First-principles data

YZnIn (C2/m) was studied in r2SCAN meta-GGA, where its shortest distance from In to another atom equals 2.684 Å.